Relaxed structures from a DFT study of Pd on Mo's site at the 1/2⟨111⟩ 71° mixed dislocation in Mo (Im-3m)

They can include metastable forms and reference structures, such as a clean host or a free molecule. Learned potentials proposed many of the starting structures, and made any amorphous part.

The defect in the dipole's cell (Mo608Pd), relaxed in PBEsol with the first 414 atoms held:
609
Lattice="37.2058 0 -0.4518 1.2365 31.0146 0.4354 0 0 8.1315" pbc="T T T"
Mo 36.503 13.11 -0.17
Mo 25.064 1.937 -0.149
Mo 32.927 1.933 -0.083
Mo 28.993 4.07 -0.117
Mo 36.82 4.25 -0.085
Mo 21.181 4.267 -0.144
Mo 25.13 6.333 -0.12
Mo 32.86 6.316 -0.112
Mo 17.371 6.608 -0.111
Mo 28.992 8.49 -0.117
Mo 36.648 8.634 -0.127
Mo 21.357 8.67 -0.1
Mo 32.789 10.741 -0.128
Mo 25.204 10.775 -0.101
Mo 21.506 13.174 -0.055
Mo 13.905 9.036 0.001
Mo 17.725 11.089 -0.047
Mo 14.124 13.567 0.037
Mo 17.855 15.637 0.018
Mo 10.41 11.468 0.111
Mo 10.399 15.875 0.106
Mo 6.924 9.01 0.228
Mo 6.688 13.537 0.182
Mo 2.95 15.581 0.2
Mo 22.271 30.952 0.219
Mo 3.434 6.584 0.337
Mo 3.089 11.046 0.273
Mo 3.693 2.279 0.429
Mo 7.634 4.643 0.438
Mo 38.205 30.953 0.424
Mo 7.77 0.3 0.521
Mo 15.705 0.194 0.643
Mo 11.747 2.535 0.604
Mo 19.779 2.158 0.719
Mo 15.888 4.507 0.737
Mo 11.963 6.821 0.708
Mo 27.685 1.873 0.775
Mo 35.569 2.031 0.842
Mo 31.592 4.093 0.797
Mo 23.794 4.17 0.767
Mo 27.705 6.286 0.785
Mo 35.445 6.386 0.794
Mo 19.969 6.503 0.786
Mo 31.546 8.502 0.784
Mo 23.896 8.584 0.795
Mo 16.336 8.886 0.841
Mo 27.727 10.72 0.792
Mo 35.31 10.815 0.764
Mo 20.198 10.967 0.831
Mo 16.582 13.432 0.902
Mo 5.072 28.987 0.946
Mo 9.275 9.206 1.041
Mo 12.848 11.391 0.952
Mo 9.16 13.642 1.036
Mo 12.898 15.846 0.98
Mo 16.654 17.957 0.961
Mo 9.136 18.08 1.014
Mo 5.331 20.204 1.024
Mo 12.914 20.298 0.997
Mo 16.745 22.435 0.993
Mo 9.094 22.517 1.004
Mo 5.196 24.632 0.994
Mo 12.935 24.733 1.003
Mo 16.847 26.849 1.021
Mo 9.049 26.926 0.991
Mo 12.955 29.146 1.013
Mo 5.542 11.198 1.137
Mo 5.418 15.718 1.07
Mo 6.079 6.699 1.244
Mo 1.978 8.735 1.219
Mo 1.771 13.242 1.159
Mo 2.253 4.361 1.279
Mo 2.436 0.066 1.365
Mo 6.379 2.417 1.367
Mo 10.411 0.344 1.469
Mo 10.405 4.759 1.465
Mo 18.37 0.067 1.57
Mo 22.428 2.039 1.639
Mo 14.434 2.425 1.569
Mo 30.302 1.872 1.702
Mo 26.396 4.1 1.68
Mo 34.199 4.157 1.712
Mo 18.549 4.379 1.656
Mo 30.28 6.28 1.691
Mo 22.553 6.41 1.687
Mo 14.726 6.717 1.691
Mo 26.442 8.519 1.693
Mo 34.1 8.553 1.686
Mo 18.83 8.77 1.719
Mo 30.258 10.707 1.687
Mo 22.694 10.862 1.719
Mo 15.277 11.234 1.798
Mo 19.039 13.299 1.776
Mo 11.562 9.219 1.891
Mo 11.65 13.653 1.893
Mo 7.902 15.827 1.942
Mo 15.384 15.757 1.855
Mo 11.649 18.09 1.903
Mo 15.437 20.244 1.889
Mo 7.852 20.278 1.916
Mo 3.993 22.384 1.915
Mo 11.648 22.529 1.905
Mo 7.78 24.703 1.9
Mo 15.511 24.686 1.909
Mo 3.821 26.769 1.873
Mo 11.648 26.949 1.905
Mo 7.714 29.086 1.871
Mo 15.577 29.082 1.937
Mo 7.973 11.368 1.982
Mo 4.231 13.387 2.03
Mo 4.138 17.908 1.959
Mo 0.83 6.478 2.149
Mo 4.482 8.855 2.097
Mo 0.609 10.919 2.105
Mo 1.02 2.149 2.216
Mo 4.919 4.491 2.198
Mo 8.834 6.815 2.218
Mo 35.532 30.827 2.206
Mo 5.109 0.192 2.293
Mo 9.07 2.532 2.331
Mo 13.05 0.301 2.416
Mo 17.114 2.289 2.507
Mo 13.177 4.653 2.495
Mo 36.503 13.11 2.54
Mo 25.064 1.937 2.562
Mo 32.927 1.933 2.628
Mo 28.993 4.07 2.593
Mo 36.82 4.25 2.625
Mo 21.181 4.267 2.567
Mo 25.13 6.333 2.59
Mo 32.86 6.316 2.599
Mo 17.371 6.608 2.6
Mo 28.992 8.49 2.594
Mo 36.648 8.634 2.584
Mo 21.357 8.67 2.61
Mo 32.789 10.741 2.583
Mo 25.204 10.775 2.61
Mo 13.905 9.036 2.712
Mo 17.725 11.089 2.663
Mo 21.506 13.174 2.656
Mo 14.124 13.567 2.748
Mo 17.855 15.637 2.729
Mo 2.414 28.87 2.735
Mo 10.41 11.467 2.822
Mo 10.399 15.875 2.816
Mo 6.629 18.014 2.839
Mo 14.158 18.044 2.789
Mo 2.826 20.1 2.846
Mo 17.947 20.157 2.78
Mo 10.383 20.311 2.812
Mo 6.541 22.465 2.813
Mo 14.199 22.5 2.805
Mo 2.604 24.541 2.802
Mo 18.088 24.609 2.811
Mo 10.36 24.739 2.807
Mo 6.441 26.862 2.786
Mo 14.244 26.919 2.819
Mo 10.339 29.147 2.796
Mo 6.924 9.01 2.939
Mo 6.688 13.537 2.893
Mo 2.95 15.581 2.911
Mo 18.212 28.98 2.86
Mo 22.271 30.952 2.93
Mo 3.434 6.584 3.047
Mo 3.089 11.046 2.983
Mo 3.693 2.279 3.139
Mo 7.634 4.643 3.148
Mo 38.205 30.953 3.135
Mo 7.77 0.3 3.232
Mo 11.747 2.535 3.315
Mo 15.705 0.194 3.353
Mo 19.779 2.158 3.43
Mo 15.888 4.507 3.448
Mo 11.963 6.821 3.419
Mo 27.685 1.873 3.485
Mo 31.592 4.093 3.508
Mo 23.794 4.17 3.477
Mo 27.705 6.286 3.495
Mo 35.445 6.386 3.505
Mo 19.969 6.503 3.497
Mo 31.546 8.502 3.495
Mo 23.896 8.584 3.505
Mo 27.727 10.72 3.502
Mo 35.31 10.815 3.475
Mo 20.198 10.967 3.542
Mo 35.569 2.031 3.553
Mo 16.336 8.886 3.552
Mo 16.582 13.432 3.612
Mo 12.848 11.391 3.662
Mo 9.16 13.642 3.746
Mo 12.898 15.846 3.691
Mo 16.654 17.957 3.672
Mo 9.136 18.08 3.725
Mo 5.331 20.204 3.735
Mo 12.914 20.298 3.707
Mo 16.745 22.435 3.704
Mo 9.094 22.517 3.714
Mo 5.196 24.632 3.704
Mo 12.935 24.733 3.714
Mo 16.847 26.849 3.732
Mo 9.049 26.926 3.701
Mo 5.072 28.987 3.657
Mo 12.955 29.146 3.724
Mo 9.274 9.205 3.752
Mo 5.542 11.198 3.848
Mo 5.418 15.718 3.78
Mo 1.978 8.735 3.929
Mo 1.771 13.242 3.869
Mo 2.253 4.361 3.99
Mo 6.079 6.699 3.954
Mo 2.436 0.066 4.075
Mo 6.379 2.417 4.078
Mo 10.411 0.344 4.179
Mo 10.405 4.759 4.176
Mo 18.37 0.067 4.28
Mo 22.428 2.039 4.349
Mo 14.434 2.425 4.279
Mo 30.302 1.872 4.413
Mo 26.396 4.1 4.39
Mo 34.199 4.157 4.423
Mo 18.549 4.379 4.367
Mo 30.28 6.28 4.402
Mo 22.553 6.41 4.398
Mo 14.726 6.717 4.402
Mo 26.442 8.519 4.404
Mo 34.1 8.553 4.396
Mo 18.83 8.77 4.429
Mo 30.258 10.707 4.397
Mo 22.694 10.862 4.429
Mo 15.277 11.234 4.509
Mo 19.039 13.299 4.487
Mo 11.562 9.219 4.602
Mo 11.65 13.653 4.603
Mo 15.384 15.757 4.565
Mo 11.649 18.09 4.613
Mo 15.437 20.244 4.6
Mo 7.852 20.278 4.627
Mo 3.993 22.384 4.626
Mo 11.648 22.529 4.616
Mo 7.78 24.703 4.61
Mo 15.511 24.686 4.619
Mo 3.821 26.769 4.584
Mo 11.648 26.949 4.616
Mo 7.714 29.086 4.581
Mo 15.577 29.082 4.647
Mo 7.973 11.368 4.693
Mo 4.231 13.387 4.741
Mo 7.902 15.827 4.653
Mo 4.138 17.908 4.669
Mo 4.482 8.855 4.808
Mo 0.609 10.919 4.816
Mo 1.02 2.149 4.926
Mo 4.919 4.491 4.909
Mo 0.83 6.478 4.86
Mo 8.834 6.815 4.928
Mo 35.532 30.827 4.917
Mo 5.109 0.192 5.004
Mo 9.07 2.532 5.041
Mo 13.05 0.301 5.126
Mo 17.114 2.289 5.218
Mo 13.177 4.653 5.205
Mo 25.064 1.937 5.272
Mo 32.927 1.933 5.338
Mo 28.993 4.07 5.304
Mo 36.82 4.25 5.336
Mo 21.181 4.267 5.277
Mo 25.13 6.333 5.301
Mo 32.86 6.316 5.309
Mo 17.371 6.608 5.31
Mo 28.992 8.49 5.304
Mo 36.648 8.634 5.294
Mo 21.357 8.67 5.321
Mo 32.788 10.741 5.293
Mo 25.204 10.775 5.32
Mo 36.503 13.11 5.251
Mo 13.905 9.036 5.422
Mo 17.725 11.089 5.374
Mo 21.506 13.174 5.366
Mo 17.855 15.637 5.439
Mo 2.414 28.87 5.445
Mo 10.41 11.467 5.532
Mo 14.124 13.567 5.459
Mo 10.399 15.875 5.527
Mo 14.158 18.044 5.5
Mo 17.947 20.157 5.49
Mo 10.383 20.311 5.522
Mo 6.541 22.465 5.524
Mo 14.199 22.5 5.516
Mo 2.604 24.541 5.512
Mo 18.088 24.609 5.522
Mo 10.36 24.739 5.518
Mo 6.441 26.862 5.497
Mo 14.244 26.919 5.529
Mo 10.339 29.147 5.507
Mo 6.924 9.01 5.649
Mo 6.688 13.537 5.603
Mo 2.95 15.581 5.621
Mo 6.629 18.014 5.55
Mo 2.826 20.1 5.556
Mo 18.212 28.98 5.57
Mo 22.271 30.952 5.64
Mo 3.089 11.046 5.694
Mo 3.693 2.279 5.85
Mo 3.434 6.584 5.758
Mo 38.205 30.953 5.845
Mo 7.77 0.3 5.942
Mo 7.634 4.642 5.859
Mo 11.747 2.535 6.025
Mo 15.705 0.194 6.064
Mo 19.779 2.158 6.14
Mo 11.963 6.821 6.129
Mo 27.685 1.873 6.196
Mo 31.592 4.093 6.218
Mo 23.794 4.17 6.188
Mo 15.888 4.507 6.158
Mo 27.705 6.286 6.206
Mo 35.445 6.386 6.215
Mo 19.969 6.503 6.207
Mo 31.546 8.502 6.205
Mo 23.896 8.584 6.216
Mo 27.727 10.72 6.213
Mo 35.31 10.815 6.185
Mo 35.569 2.031 6.263
Mo 16.336 8.886 6.262
Mo 20.198 10.967 6.252
Mo 16.582 13.432 6.323
Mo 12.848 11.39 6.373
Mo 12.898 15.846 6.401
Mo 16.654 17.957 6.382
Mo 9.136 18.08 6.435
Mo 5.331 20.204 6.445
Mo 12.914 20.298 6.418
Mo 16.745 22.435 6.415
Mo 9.094 22.517 6.425
Mo 5.196 24.632 6.415
Mo 12.935 24.733 6.424
Mo 16.847 26.849 6.442
Mo 9.049 26.926 6.412
Mo 5.072 28.987 6.367
Mo 12.955 29.146 6.434
Mo 9.274 9.206 6.463
Mo 9.16 13.642 6.457
Mo 5.418 15.718 6.491
Mo 1.978 8.735 6.64
Mo 5.542 11.198 6.558
Mo 1.771 13.242 6.58
Mo 2.253 4.361 6.7
Mo 6.079 6.699 6.665
Mo 2.436 0.066 6.786
Mo 6.379 2.417 6.789
Mo 10.411 0.344 6.89
Mo 10.405 4.758 6.887
Mo 18.37 0.067 6.991
Mo 14.434 2.425 6.99
Mo 30.302 1.872 7.124
Mo 22.428 2.039 7.06
Mo 26.396 4.1 7.101
Mo 34.199 4.157 7.134
Mo 18.549 4.379 7.078
Mo 30.28 6.28 7.113
Mo 22.553 6.41 7.109
Mo 14.726 6.717 7.113
Mo 26.442 8.519 7.115
Mo 34.1 8.553 7.107
Mo 18.83 8.77 7.14
Mo 30.258 10.707 7.108
Mo 22.694 10.862 7.14
Mo 15.277 11.234 7.22
Mo 19.039 13.299 7.198
Mo 11.562 9.219 7.313
Mo 11.65 13.653 7.314
Mo 15.384 15.757 7.276
Mo 11.649 18.09 7.324
Mo 15.437 20.244 7.311
Mo 7.852 20.278 7.338
Mo 3.993 22.384 7.337
Mo 11.648 22.529 7.327
Mo 7.78 24.703 7.321
Mo 15.511 24.686 7.33
Mo 3.821 26.769 7.295
Mo 11.648 26.949 7.327
Mo 7.714 29.086 7.292
Mo 7.973 11.368 7.404
Mo 7.902 15.827 7.364
Mo 4.138 17.908 7.38
Mo 15.577 29.082 7.358
Mo 4.482 8.855 7.519
Mo 0.609 10.919 7.527
Mo 4.231 13.387 7.452
Mo 1.02 2.149 7.637
Mo 4.919 4.491 7.62
Mo 0.83 6.478 7.571
Mo 8.834 6.815 7.639
Mo 35.532 30.827 7.627
Mo 5.109 0.192 7.715
Mo 13.05 0.301 7.837
Mo 9.07 2.532 7.752
Mo 17.114 2.289 7.929
Mo 13.177 4.653 7.916
Mo 14.158 18.044 8.211
Mo 17.947 20.157 8.201
Mo 10.383 20.311 8.233
Mo 6.541 22.465 8.235
Mo 14.199 22.5 8.227
Mo 2.604 24.541 8.223
Mo 18.088 24.609 8.233
Mo 10.36 24.739 8.229
Mo 6.441 26.862 8.208
Mo 14.244 26.919 8.24
Mo 2.414 28.87 8.156
Mo 10.339 29.147 8.218
Mo 6.629 18.014 8.261
Mo 2.826 20.1 8.267
Mo 18.212 28.98 8.281
Mo 32.737 15.199 -0.156
Mo 28.993 12.931 -0.116
Mo 25.257 15.26 -0.07
Mo 21.6 17.717 0.007
Mo 21.807 22.249 0.063
Mo 25.935 24.279 0.089
Mo 22.099 26.638 0.13
Mo 26.214 28.583 0.225
Mo 30.259 26.256 0.345
Mo 30.23 30.675 0.325
Mo 34.267 28.607 0.427
Mo 34.576 24.326 0.555
Mo 35.22 15.306 0.718
Mo 35.088 19.828 0.651
Mo 31.505 12.941 0.773
Mo 23.986 13.06 0.825
Mo 27.743 15.173 0.803
Mo 31.478 17.385 0.752
Mo 27.773 19.606 0.838
Mo 31.382 21.855 0.776
Mo 20.32 15.508 0.893
Mo 24.059 17.584 0.877
Mo 24.299 22.125 0.932
Mo 20.441 20.05 0.952
Mo 1.454 22.283 1.024
Mo 20.674 24.516 0.998
Mo 24.768 26.498 1.048
Mo 1.184 26.657 0.963
Mo 1.662 17.777 1.083
Mo 20.865 28.859 1.069
Mo 24.939 30.82 1.147
Mo 28.797 24.201 1.167
Mo 28.898 28.477 1.196
Mo 32.872 30.721 1.271
Mo 33.017 26.385 1.368
Mo 36.951 28.742 1.362
Mo 37.548 19.975 1.518
Mo 37.211 24.436 1.454
Mo 37.69 15.439 1.588
Mo 33.947 17.492 1.606
Mo 33.706 22.018 1.567
Mo 26.483 12.973 1.708
Mo 34.012 13.007 1.658
Mo 30.242 15.149 1.681
Mo 26.512 17.44 1.743
Mo 30.212 19.582 1.654
Mo 26.76 21.96 1.712
Mo 22.784 15.379 1.767
Mo 19.134 17.843 1.841
Mo 22.914 19.927 1.826
Mo 19.283 22.349 1.886
Mo 23.281 24.407 1.891
Mo 19.462 26.752 1.93
Mo 27.478 26.35 2.019
Mo 23.534 28.724 1.993
Mo 27.591 30.714 2.087
Mo 31.577 28.491 2.179
Mo 31.801 24.204 2.313
Mo 35.727 26.531 2.307
Mo 36.149 22.167 2.409
Mo 36.405 17.637 2.47
Mo 32.657 19.666 2.516
Mo 28.992 12.931 2.595
Mo 32.737 15.199 2.555
Mo 25.256 15.258 2.641
Mo 28.993 17.368 2.599
Mo 29.077 21.838 2.585
Mo 21.602 17.717 2.718
Mo 25.358 19.779 2.685
Mo 21.807 22.248 2.772
Mo 25.938 24.289 2.797
Mo 22.099 26.637 2.839
Mo 26.216 28.581 2.938
Mo 30.229 30.674 3.036
Mo 30.255 26.273 3.061
Mo 34.265 28.606 3.138
Mo 34.565 24.321 3.263
Mo 35.221 15.305 3.428
Mo 35.088 19.83 3.364
Mo 31.505 12.94 3.483
Mo 23.987 13.061 3.535
Mo 27.74 15.171 3.513
Mo 31.473 17.394 3.456
Mo 27.788 19.624 3.533
Mo 31.337 21.808 3.486
Mo 20.32 15.509 3.603
Mo 24.059 17.58 3.587
Mo 24.314 22.127 3.63
Mo 20.44 20.05 3.661
Mo 1.455 22.282 3.733
Mo 20.675 24.516 3.707
Mo 1.184 26.657 3.673
Mo 1.661 17.777 3.793
Mo 24.767 26.501 3.759
Mo 20.865 28.859 3.779
Mo 28.736 24.215 3.854
Mo 28.9 28.48 3.906
Mo 24.939 30.819 3.857
Mo 32.873 30.722 3.982
Mo 33.013 26.378 4.076
Mo 36.951 28.742 4.072
Mo 37.547 19.974 4.228
Mo 37.209 24.436 4.166
Mo 37.689 15.44 4.299
Mo 33.945 17.49 4.317
Mo 33.69 22.02 4.285
Mo 26.484 12.973 4.42
Mo 34.011 13.009 4.369
Mo 30.242 15.147 4.391
Mo 30.218 19.563 4.378
Mo 26.73 21.963 4.448
Mo 22.783 15.379 4.478
Mo 26.521 17.456 4.455
Mo 22.912 19.927 4.536
Mo 19.135 17.843 4.552
Mo 19.285 22.349 4.597
Mo 23.277 24.409 4.601
Mo 19.463 26.752 4.641
Mo 27.49 26.348 4.74
Mo 23.533 28.724 4.704
Mo 27.593 30.714 4.799
Mo 31.575 28.49 4.889
Mo 31.826 24.201 5.022
Mo 35.729 26.531 5.016
Mo 36.154 22.165 5.115
Mo 36.404 17.636 5.18
Mo 32.654 19.665 5.232
Mo 28.992 12.931 5.305
Mo 32.738 15.197 5.264
Mo 25.256 15.259 5.35
Mo 28.989 17.365 5.309
Mo 29.036 21.785 5.286
Mo 21.601 17.718 5.427
Mo 25.355 19.771 5.393
Mo 21.809 22.248 5.48
Mo 25.934 24.302 5.506
Mo 22.099 26.636 5.55
Mo 26.216 28.582 5.65
Mo 30.231 30.674 5.747
Mo 30.251 26.252 5.776
Mo 34.265 28.605 5.847
Mo 34.572 24.323 5.973
Mo 35.221 15.305 6.139
Mo 35.085 19.828 6.073
Mo 31.506 12.941 6.194
Mo 23.987 13.062 6.247
Mo 27.742 15.173 6.223
Mo 31.48 17.375 6.167
Mo 31.302 21.832 6.22
Mo 20.319 15.508 6.314
Mo 24.057 17.581 6.299
Mo 27.791 19.638 6.264
Mo 24.282 22.125 6.344
Mo 20.439 20.05 6.373
Mo 1.455 22.283 6.444
Mo 20.673 24.516 6.419
Mo 1.184 26.657 6.384
Mo 1.662 17.777 6.504
Mo 24.769 26.5 6.473
Mo 20.865 28.859 6.49
Mo 28.738 24.131 6.557
Mo 28.901 28.474 6.618
Mo 24.938 30.82 6.569
Mo 32.872 30.721 6.692
Mo 33.023 26.387 6.783
Mo 36.952 28.742 6.783
Mo 37.546 19.974 6.938
Mo 37.21 24.434 6.875
Mo 37.689 15.439 7.009
Mo 33.945 17.495 7.029
Mo 33.695 22.02 6.981
Mo 26.483 12.974 7.129
Mo 34.012 13.007 7.08
Mo 30.241 15.148 7.101
Mo 30.23 19.536 7.082
Mo 26.658 21.977 7.136
Mo 22.784 15.379 7.188
Mo 26.515 17.447 7.159
Mo 22.911 19.925 7.247
Mo 19.134 17.843 7.262
Mo 19.284 22.349 7.307
Mo 23.273 24.41 7.313
Mo 27.493 26.328 7.446
Mo 19.462 26.752 7.351
Mo 23.533 28.724 7.414
Mo 27.593 30.713 7.509
Mo 31.576 28.488 7.6
Mo 31.871 24.218 7.723
Mo 35.729 26.533 7.727
Mo 36.151 22.165 7.825
Mo 36.405 17.636 7.891
Mo 32.649 19.675 7.944
Mo 28.99 17.364 8.022
Pd 29.033 21.792 7.995
Mo 25.357 19.778 8.102
